Computed values

crystal, system, theory, remark, result
amorphous SiO2 with 4.1 OH per nm², "inhibitor layer of (tert-butyl)(dimethylamino)dimethylsilane (bound by SiMe2(tBu)(NMe2) + H* → SiC6H15* + C2H7N), 1.45 nm² cell", optB88-vdW//r2SCAN+rVV10, r2SCAN+rVV10 missed its lab check on layers' densities and losses; one patch of a glass that a learned potential made; the slab has a lower form, "saturation uptake per unit area, until sites run out or further molecules gain over 0.6 eV less than the first 2.1 molecules per nm²"
Si-O scission by HF2⁻(aq) in Si(CH3)3-OSi(OH)3 (silylated oxide/low-k cluster model), "plus 3 explicit H2O, etchant conc. 1 M, proceeding associatively", r2SCAN-D4/SMD//B3LYP-D4, this method missed its lab check, "relative Gibbs energy of the pre-reactive complex (25 °C, separated reactants as zero) 2.6 kJ mol⁻¹; ΔG of the adduct intermediate with respect to the separate reactants at 25 °C 79.5 kJ mol⁻¹; relative Gibbs energy of the post-reaction complex (25 °C, separated reactants as zero) 6.5 kJ mol⁻¹"
bare monoclinic HfO2(-111), "ligand transfer O* + SF4 → O-SF3* + F*, which hands F to a top Hf atom (originally bonded to 6 O), 1.31 nm² cell", rev-vdW-DF2//r2SCAN+rVV10, not checked against measurements, "reaction energy with the separated reactants as the zero of energy -1.63 eV; E_rxn at the lowest-energy site found, separated reactants → product -1.70 eV"
gas-phase reaction MoF5 + NH3 → MoF4(NH2) + HF, -, r2SCAN-D4//PBE0-D3(BJ), not checked against measurements; the reactants first form a complex; the barrier from the reactants' complex may be much higher, "enthalpy of activation at 298 K (one step, relative to separated reactants) -8.3 kJ mol⁻¹"
Al(CH3)Cl2(a) → Al(CH3)Cl(a) + Cl(a) on RhAl(110)-Al/Rh, -, harmonic transition-state theory on r2SCAN+rVV10//rev-vdW-DF2, the same calculation in rev-vdW-DF2 missed its lab check on barriers; no saddle was found on the path, base-10 logarithm of the per-site reverse rate constant in s⁻¹ at 300 °C and unit coverages 12.5; base-10 logarithm of the reactive sticking coefficient at 300 °C 0.0
gas-phase dissociative ionization e⁻ + TiCl4(NCMe) → TiCl4⁺ + MeCN + 2 e⁻, NCMe: acetonitrile, B2GP-PLYP-D3(BJ)//ωB97X-D3(BJ), not checked against measurements, thermochemical reaction threshold ΔE(0 K) 11.70 eV
clean W(110) surface, "reaction [C5H4N]* + Hf(MeCp)2Me(OMe) → Me* + [C5H4N]Hf(MeCp)2(OMe)* (Hf(MeCp)2Me(OMe) = methoxo(methyl)bis(methylcyclopentadienyl)hafnium) at a full inhibitor layer of pyridine (bound by pyridine → C5H4N* + ½ H2; 4.7 per nm²), 1.48 nm² of surface per supercell", rev-vdW-DF2//r2SCAN+rVV10, "not checked against measurements; from a constrained structure, not a true saddle", apparent barrier (transition state vs. separated reactants) 3.63 eV; transition-state energy relative to the adsorbed state 4.23 eV
4L MoS2 (AbA/BcB/CbC/AcA), "anion positions in capital letters, lowest atomic plane first", rev-vdW-DF2, not checked against measurements, site-averaged electrostatic potential difference φ_2 − φ_1 (layers indexed bottom to top) -53.0 mV; site-averaged electrostatic potential difference φ_3 − φ_2 (layers indexed bottom to top) 0.0 mV; site-averaged electrostatic potential difference φ_4 − φ_3 (layers indexed bottom to top) 53.0 mV
bare Cu(111), "reaction Ru(EtCp)2 → Ru(EtCp)* + EtCp* (Ru(EtCp)2 = bis(ethylcyclopentadienyl)ruthenium) at a full inhibitor layer of aniline (bound by aniline → C6H6N* + ½ H2; 5.4 per nm²), less one molecule per cell,, 1.48 nm² cell, gas at 10 Pa", transition-state theory on optB88-vdW//r2SCAN+rVV10, "not checked against measurements; a surface atom is drawn up, over an unknown barrier; from a constrained structure, not a true saddle; the top may be a constrained point on the way into the layer; with estimated vibrations", log10(k/s⁻¹) from the adsorbed state at 250 °C -36.9
"H_i in a melt-quenched a-InGaZnO4 model, dT/dt = -270 K/ps during the quench", mean of the values at the individual sites, HSE06 (relaxed in HSE06), "a learned potential made the glass; not checked against measurements; some of its traps are shallow in r2SCAN, and may ionise in a larger cell", relative energy of OH beside two trapped electrons with respect to the hydride (q = -1) -0.50 eV
a-Al2O3 slab with 7.2 surface OH per nm², "reaction [C4H9O3P]H* + Mo(NtBu)2(NMe2)2 → [C4H9O3P]Mo(NtBu)2(NMe2)* + HNMe2 (Mo(NtBu)2(NMe2)2 = bis(tert-butylimido)bis(dimethylamido)molybdenum) at a full inhibitor layer of butylphosphonic acid (bound by BuPO3H2 + OH* → PC4H10O3* + H2O; 5.4 per nm²), lateral cell area 1.11 nm², under 10 Pa of gas", transition-state theory on optB88-vdW//r2SCAN+rVV10, not checked against measurements; a chelated product may be lower; crowded by its periodic images; one patch of a glass that a learned potential made; the reference layer relaxed to a lower form; the slab has a lower form; with estimated vibrations, "log10(net TOF / s⁻¹) at 150 °C, without competing reactions -3.7; log10(net TOF / s⁻¹) at 250 °C, without competing reactions -3.6; log10(net TOF / s⁻¹) at 350 °C, without competing reactions -3.6"
"initially bare RuAl(110), after adsorbing 4.0 S per nm²", "removal of one surface atom as Ru(g), 1.00 nm² cell", RPBE//r2SCAN+rVV10, not checked against measurements; an upper bound; r2SCAN+rVV10's magnetism here may be an artefact, "ΔE_removal at the most favorable site found, with any ligands drawn from the surface 7.14 eV"